Simulation summary

According to DFT-PBEsol, Sc5SeS5 in C2/m has a phonon-limited resistivity at 300 K along the best direction of 22.97 μΩ cm, a ratio of the highest to the lowest resistivity by direction of 1.65, a phonon-limited resistivity at 77 K by Ziman's formula of 3.13 μΩ cm, a rise of the phonon-limited resistivity with temperature at 300 K of 0.383 % per K, a Drude lifetime of the electrons at 300 K of 10.2 fs and a plasma energy in PBEsol of 4.17 eV.

According to DFT-PBEsol, D022 VNi3 has a phonon-limited resistivity at 300 K along the best direction of 13.46 μΩ cm, a ratio of the highest to the lowest resistivity by direction of 1.05, a phonon-limited resistivity at 77 K by Ziman's formula of 1.30 μΩ cm, a rise of the phonon-limited resistivity with temperature at 300 K of 0.392 % per K, a Drude lifetime of the electrons at 300 K of 23.7 fs and a plasma energy in PBEsol of 3.86 eV.

At the DFT-PBEsol level, Th5Rh2 in C2/c shows a phonon-limited resistivity at 300 K along the best direction of 94.74 μΩ cm, a ratio of the highest to the lowest resistivity by direction of 1.37, a phonon-limited resistivity at 77 K by Ziman's formula of 25.46 μΩ cm, a rise of the phonon-limited resistivity with temperature at 300 K of 0.340 % per K, a Drude lifetime of the electrons at 300 K of 5.3 fs and a plasma energy in PBEsol of 2.83 eV.

According to DFT-PBEsol, BaPd2In in Pmmn has a phonon-limited resistivity at 300 K along the best direction of 8.70 μΩ cm, a ratio of the highest to the lowest resistivity by direction of 5.48, a phonon-limited resistivity at 77 K by Ziman's formula of 3.08 μΩ cm, a rise of the phonon-limited resistivity with temperature at 300 K of 0.343 % per K, a Drude lifetime of the electrons at 300 K of 18.8 fs and a plasma energy in PBEsol of 4.24 eV.

At the DFT (r2SCAN) level, BiPtSe in P213 shows a phonon-limited resistivity at 300 K along the best direction of 46.35 μΩ cm.

At the DFT (r2SCAN) level, Nb2InC MAX phase in P63/mmc shows a phonon-limited resistivity at 300 K along the best direction of 20.02 μΩ cm.

According to DFT (r2SCAN), Zr4AlN2 in Cmcm has a phonon-limited resistivity at 300 K along the best direction of 26.40 μΩ cm, a ratio of the highest to the lowest resistivity by direction of 2.08, a phonon-limited resistivity at 77 K by Ziman's formula in r2SCAN of 3.95 μΩ cm, a rise of the phonon-limited resistivity with temperature at 300 K in r2SCAN of 0.406 % per K, a Drude lifetime of the electrons at 300 K in r2SCAN of 11.1 fs and a plasma energy in r2SCAN of 3.41 eV.

According to DFT (r2SCAN), SrCu in P63/mmc has a phonon-limited resistivity at 300 K along the best direction of 11.55 μΩ cm.

According to DFT (r2SCAN), CeMg2Si2-type BaPd2As2 has a phonon-limited resistivity at 300 K along the best direction of 22.60 μΩ cm.

At the DFT (r2SCAN) level, Pt3Bi2Se2 in C2/m shows a phonon-limited resistivity at 300 K along the best direction of 66.43 μΩ cm, a ratio of the highest to the lowest resistivity by direction of 2.10, a phonon-limited resistivity at 77 K by Ziman's formula in r2SCAN of 20.16 μΩ cm, a rise of the phonon-limited resistivity with temperature at 300 K in r2SCAN of 0.338 % per K, a Drude lifetime of the electrons at 300 K in r2SCAN of 5.7 fs and a plasma energy in r2SCAN of 3.17 eV.

At the DFT-PBEsol level, ordered Hf0.5Zr0.5N in R-3m shows a phonon-limited resistivity at 300 K along the best direction of 12.06 μΩ cm, a ratio of the highest to the lowest resistivity by direction of 1.18, a phonon-limited resistivity at 77 K by Ziman's formula of 1.29 μΩ cm, a rise of the phonon-limited resistivity with temperature at 300 K of 0.427 % per K, a Drude lifetime of the electrons at 300 K of 5.7 fs and a plasma energy in PBEsol of 8.23 eV.

According to DFT (r2SCAN), Ti3GeC in Cmcm has a phonon-limited resistivity at 300 K along the best direction of 16.77 μΩ cm.

According to DFT (r2SCAN), LiCaNi2Ge2 in P-3m1 has a phonon-limited resistivity at 300 K along the best direction of 10.98 μΩ cm.

At the DFT-PBEsol level, Tb2PtAl4Si2 in I4/mmm shows a phonon-limited resistivity at 300 K along the best direction of 17.67 μΩ cm, a ratio of the highest to the lowest resistivity by direction of 3.98, a phonon-limited resistivity at 77 K by Ziman's formula of 3.17 μΩ cm, a rise of the phonon-limited resistivity with temperature at 300 K of 0.379 % per K, a Drude lifetime of the electrons at 300 K of 13.0 fs and a plasma energy in PBEsol of 4.00 eV.

At the DFT (r2SCAN) level, Mg2InN in P63/mmc shows a phonon-limited resistivity at 300 K along the best direction of 29.75 μΩ cm.

At the DFT (r2SCAN) level, rock-salt LaO in Fm-3m shows a phonon-limited resistivity at 300 K along the best direction of 32.23 μΩ cm.